DFT results

DFT (r2SCAN) predicts that an O atom (bonded to 1 In, 1 Ga and 2 Zn; 3.26 Å from the defect) at interstitial H (charge -1; as a hydroxyl; nearest metals Ga at 2.5 Å, Ga at 2.6 Å, Ga at 2.9 Å, Ga at 3.0 Å and Zn at 3.2 Å) in amorphous In-Ga-Zn-O (In:Ga:Zn = 1:2:1) (remark: such values missed their lab check; a learned potential made the glass; metals trap two of the electrons, and in HSE06 such forms are almost never as stable as charge +1) has an oxygen-17 quadrupolar coupling C_Q of -1.57 MHz and a quadrupolar asymmetry parameter η_Q of 0.71.
HSE06 on r²SCAN geometries gives an O atom (bonded to 2 Ga and 1 Zn; 2.84 Å from the defect) at an O vacancy (charge 0; the missing O was bonded to 1 Ga and 2 Zn; nearest metals Ga at 1.5 Å, Zn at 1.7 Å, Zn at 1.9 Å, Ga at 2.7 Å and Ga at 2.7 Å) in amorphous InGaZnO4 quenched at 270 K/ps (remark: such values missed their lab check; a learned potential made the glass; includes a lasting rearrangement of the glass) an oxygen-17 quadrupolar coupling C_Q of 5.59 MHz.
LAK on r²SCAN geometries gives an O atom (bonded to 3 In and 1 Zn; to 2 In and 1 Zn without the defect; 3.43 Å from the defect) at an O vacancy (charge 0; the missing O was bonded to 4 In; nearest metals In at 1.8 Å, In at 2.2 Å, In at 2.3 Å, In at 2.5 Å and In at 3.7 Å) in amorphous In-Ga-Zn-O (In:Ga:Zn = 5:1:3) (remark: such values missed their lab check; a learned potential made the glass) an oxygen-17 quadrupolar coupling C_Q of 2.36 MHz.
LAK on r²SCAN geometries gives an O atom (bonded to 4 In at 2.08 to 2.63 Å) in amorphous In-Ga-Zn-O (In:Ga:Zn = 3:1:2) (pristine, quenched model 6) (remark: such values missed their lab check; a learned potential made the glass) an oxygen-17 quadrupolar coupling C_Q of -2.51 MHz.